Simulation summary

Compound, Space group, Case, Method, E_f [eV]
orthorhombic TaLaN2O, #57, "neutral vacancy on the La sublattice (V_La), 40-atom cell, chemical potentials of the pure elements", PBEsol, 9.4